Simulation summary

| Crystal | Space group | Functional | Mean Bader charge (Ta) [e] | Mean Bader charge (Nb) [e] | Mean Bader charge (Sn) [e] |
|---|---|---|---|---|---|
| Ta4NbSn | C2/m | DFT-r2SCAN | 0.14 | 0.26 | -0.82 |